NiPt₂InTe₂ (space group #194)
functional: DFT-r2SCAN
remark: the magnetic order is undecided
magnetic moment: 0.1 Bohr magnetons per atom

InGa₅S₆ (space group #8)
functional: DFT-r2SCAN
magnetic moment: 0.0 Bohr magnetons per atom

Hf3B5Bi (space group P-6m2)
functional: DFT-PBEsol
magnetic moment: 0.0 Bohr magnetons per atom

Sr3TeS2 (space group Immm)
functional: r2SCAN+rVV10
magnetic moment: 0.0 Bohr magnetons per atom

lanthanum chloromolybdate (space group #7)
functional: DFT-r2SCAN
magnetic moment: 0.0 Bohr magnetons per atom

CdSnF6 (space group P42/n)
functional: r2SCAN+rVV10
magnetic moment: 0.0 Bohr magnetons per atom

NiInAlBr6 (space group P-1)
functional: r2SCAN+U
remark: the magnetic order is undecided
magnetic moment: 0.2 Bohr magnetons per atom

CsK₂SnBS₅ (space group #2)
functional: r2SCAN+rVV10
magnetic moment: 0.0 Bohr magnetons per atom

CsTa₃Te₂S₄ (space group #38)
functional: DFT-r2SCAN
magnetic moment: 0.0 Bohr magnetons per atom

Co7AsP3 (space group I4/mmm)
functional: DFT-r2SCAN
magnetic moment: 0.0 Bohr magnetons per atom

WMoO₆ (space group #4)
functional: r2SCAN+rVV10
magnetic moment: 0.0 Bohr magnetons per atom

praseodymium aluminate (space group #74)
functional: DFT-r2SCAN
remark: 4f moments left out
magnetic moment: 0.0 Bohr magnetons per atom

lithium sulphide (space group #136)
functional: DFT-r2SCAN
magnetic moment: 0.0 Bohr magnetons per atom

LaPd₆ThS₈ (space group #200)
functional: DFT-PBEsol
magnetic moment: 0.0 Bohr magnetons per atom

GaAl₅O₉ (space group #12)
functional: DFT-r2SCAN
magnetic moment: 0.0 Bohr magnetons per atom

PbMgO₃ (space group #148)
functional: DFT-r2SCAN
magnetic moment: 0.0 Bohr magnetons per atom

ScZr₆Sn₂N₆ (space group #166)
functional: DFT-r2SCAN
magnetic moment: 0.0 Bohr magnetons per atom

BaReO₃ (space group #194)
functional: DFT-r2SCAN
magnetic moment: 0.0 Bohr magnetons per atom

Pt₂Ga₂Al (space group #116)
functional: r2SCAN+rVV10
magnetic moment: 0.0 Bohr magnetons per atom

BaRu₂Ga₅ (space group #12)
functional: DFT-r2SCAN
magnetic moment: 0.0 Bohr magnetons per atom

LiSrYMg₃N₄ (space group #7)
functional: PBE0
magnetic moment: 0.0 Bohr magnetons per atom

Ga₃Si₆N₁₁ (space group #189)
functional: DFT-r2SCAN
magnetic moment: 0.0 Bohr magnetons per atom

Ba2BiNbO6 (space group Cmc21)
functional: LAK
magnetic moment: 0.0 Bohr magnetons per atom

TiNbMn2Si2 (space group Pmn21)
functional: DFT-r2SCAN
magnetic moment: 0.7 Bohr magnetons per atom

Cu2BeSiTe4 (space group I-4)
functional: DFT-r2SCAN
magnetic moment: 0.0 Bohr magnetons per atom

Sm₃Cu₃Sb₄ (space group #220)
functional: r2SCAN+rVV10
remark: 4f moments left out
magnetic moment: 0.0 Bohr magnetons per atom

YCo₃Ga₂ (space group #65)
functional: DFT-r2SCAN
magnetic moment: 0.0 Bohr magnetons per atom

CdInP₂ (space group #115)
functional: r2SCAN+rVV10
magnetic moment: 0.0 Bohr magnetons per atom

Ti₄O₅ (space group #87)
functional: r2SCAN+U
magnetic moment: 0.0 Bohr magnetons per atom

Cd₃Hf₅O₁₃ (space group #148)
functional: DFT-r2SCAN
magnetic moment: 0.0 Bohr magnetons per atom

ZnBeTeSe (space group #160)
functional: HSE06+D3
magnetic moment: 0.0 Bohr magnetons per atom

Ti₂AgHg (space group #129)
functional: DFT-r2SCAN
magnetic moment: 0.0 Bohr magnetons per atom